DFT results

r²SCAN on r²SCAN+rVV10 geometries gives a surface O atom (bonded to 3 Ru, and to Hf of the adsorbate; 0.1 Å above the adsorbate-free surface's top heavy atom) beside intact adsorbed HfCp(NMe2)3 on O(2×2)/Ru(0001) surface with hcp-site O at 1/4 ML coverage (coverage = 0.99/nm2) a Bader charge on O in the ground state of -1.06 e and a QTAIM charge of O in the presence of the core hole, including the hole's charge of -0.75 e. unimolecular rate theory on CCSD(T)//PBE0-D3(BJ) predicts that gaseous Al(dmap)I2 (10 Pa in 100 Pa of N2, dmap: 1-dimethylamino-2-propoxide) (remark: the same calculation in ωB97M-V missed its lab check on main-group rates) has a log10 of the total first-order rate constant for one-step unimolecular decomposition, in s⁻¹, at 100 °C of -23.9, a log10 of the total first-order rate constant for one-step unimolecular decomposition, in s⁻¹, at 200 °C of -15.8, a log10 of the total first-order rate constant for one-step unimolecular decomposition, in s⁻¹, at 300 °C of -10.1, a log10 of the total first-order rate constant for one-step unimolecular decomposition, in s⁻¹, at 400 °C of -5.9 and an onset temperature of one-step unimolecular decomposition, criterion k<sub>tot</sub> = 0.01 s⁻¹ of 520 °C. r²SCAN with HSE06 band edges predicts that a Mo interstitial defect (Mo<sub>i</sub>) in cubic boron arsenide (remark: a lower state may be missing; less sure for a partly filled d or f shell) has a (1+/0) donor level above the valence band of 0.57 eV and a (1+/0) donor level below the conduction band of 1.26 eV. HSE06 (relaxed in HSE06) predicts that V_O in a-In-Ga-Zn-O (In:Ga:Zn = 4:1:1) (number of atoms: 174, sample index: 1, Fermi level: CBM, reference: ½O<sub>2</sub>) (remark: a learned potential made the glass; not checked against measurements) has a formation plus migration energy for long-range diffusion, from the lowest-energy site, charge state +2 of 2.67 eV. r²SCAN+rVV10 gives the reaction Si-C + H2O → Si-OH + H-C of one molecule with one Si-C bond in hybrid organosilica glass (SiCOH) with CH<sub>2</sub> substituted for one in four bridging oxygens (simulation cell Si<sub>32</sub>C<sub>16</sub>O<sub>48</sub>H<sub>32</sub>) (at the bond with the most stable TS found) (remark: barely checked against measurements; the glass is a bond-switching model; probably about 0.2 eV too low, to judge by coupled cluster on molecules) a barrier to reaction from the molecule's energetically most favourable state beside the bond of 1.99 eV. one-shot HSE06 on r²SCAN+rVV10 orbitals and geometries gives an isolated HfO<sub>2</sub>(111) slab of 4 cation planes constructed from the rhombohedral R3 phase (5.1 × 5.1 × 5.1 Å cell setting, bare surfaces identified by the as-cleaved polarization direction) (remark: not checked against measurements; the film left that phase as it relaxed, and what it became depends on the search) a surface excess energy per unit area relative to the parent crystal, averaged over both sides of 0.927 J/m^2 and a relative energy ΔE referenced to monoclinic P21/c bulk of 529.7 meV per cation. DD-RSH-CAM predicts that a Cr interstitial defect (Cr<sub>i</sub>) in ordered InAs<sub>0.25</sub>P<sub>0.75</sub> in P-43m (ordered alloy) (remark: a lower state may be missing; a further charge may be stable; this method missed its lab check) has a lower end of the stable charge-state range of 0.00 e. HSE06 on r²SCAN+rVV10 geometries gives the 4H polytype of AgNbO<sub>3</sub> (relaxed to zero stress) (remark: not checked against measurements; the 4H hexagonal cell's phonons weren't tested) an energy difference ΔE relative to the perovskite structure of 275.6 meV per formula unit. ωB97M-V//ωB97X-D3(BJ) predicts that the dissociative attachment process e + HfF<sub>2</sub>(NH<sub>2</sub>) → F + HfF(NH<sub>2</sub>)⁻ in the gas phase (remark: not checked against measurements) has a thermodynamic threshold (T = 0 K) of 6.30 eV. RPBE//rev-vdW-DF2 predicts that the decomposition of chemisorbed or physisorbed NH<sub>3</sub> to surface-bound NH<sub>2</sub> and H on Co/Si-terminated CoSi(100) (remark: not checked against measurements) has a reaction energy at infinite separation of the adsorbed species of 0.12 eV. PBEsol + non-self-consistent spin-orbit coupling on rescaled r²SCAN geometries predicts that a freestanding 4.97 nm (0001) film of tungsten carbide (WC) in P-6m2 (35 atomic layers, W-terminated on both sides, T = 300 K, transport along [11-20]) (remark: not checked against measurements) has a ballistic conductance per unit width at E − E<sub>F</sub> = -0.2 eV of 24.8 G₀/nm, a ballistic conductance per unit width at E − E<sub>F</sub> = -0.1 eV of 22.7 G₀/nm, a ballistic conductance per unit width at E − E<sub>F</sub> = +0.1 eV of 18.1 G₀/nm and a ballistic conductance per unit width at E − E<sub>F</sub> = +0.2 eV of 16.0 G₀/nm. DFT (PBEsol) gives polar o-HfO<sub>2</sub> with 3.12% of the cations replaced by Ca and 1.56% of the O sites left vacant as compensation ((001) layer biaxially strained by +1%, one Hf<sub>31</sub>CaO<sub>63</sub> quasirandom cell, no configurational averaging) (remark: not checked against measurements) a mean strain-clamped static permittivity, electronic plus ionic of 23.3, an out-of-plane static dielectric constant at fixed strain of 23.6, an orientationally averaged ε<sub>∞</sub> of 5.06, an ε<sub>aa</sub>(0) at fixed strain, a being the long axis of 20.7, a low-frequency dielectric constant along [010], clamped cell of 25.6 and a static relative permittivity ε<sub>r</sub> along the polar c-axis at constant strain of 23.6. PBEsol + Boltzmann transport with a constant mean free path gives BaAu2In2 in Pnma (r2SCAN structure, axes b < a < c) (remark: the same calculation in r2SCAN missed its lab check; so anisotropic that a polycrystal's value can lie far from the mean) a low-field ordinary Hall constant at 295 K for a field applied along the a direction (positive if hole-like) of 0.572 ×10⁻¹⁰ m³/C, a low-field Hall coefficient R<sub>0</sub> for H ∥ b at T = 295 K of 6.52 ×10⁻¹⁰ m³/C, an ordinary weak-field Hall coefficient at 295 K with the field along the c axis (negative for electron-like carriers) of 2.00 ×10⁻¹⁰ m³/C and a direction-averaged ordinary low-field Hall coefficient R<sub>H</sub> at 295 K (negative for electrons) of 3.03 ×10⁻¹⁰ m³/C. r2SCAN meta-GGA predicts that one additional O atom incorporated in an amorphous Al<sub>60</sub>Ti<sub>40</sub> matrix (before zero-point correction, for one supercell, atom in its lowest-energy position 1.96 Å, 1.96 Å, 1.98 Å and 1.99 Å from four nearby Ti atoms) (remark: not checked against measurements; a learned potential made the glass) has a solution energy per atom at the most stable site relative to triplet O<sub>2</sub> gas of -4.77 eV. rev-vdW-DF2//r²SCAN+rVV10 gives H<sub>2</sub> adsorption on Si(100)-2×1 with a single H on each atom of every dimer (not dissociated, surface concentration 0.85E14 cm-2) (remark: not checked against measurements) an energy of adsorption, negative when adsorption is favorable of -0.05 eV. optB88-vdW//rev-vdW-DF2 predicts that adsorbed HCl on Cu(111) (remark: the same calculation in rev-vdW-DF2 missed its lab check) has an E<sub>ad</sub> (negative = bound) of -0.22 eV.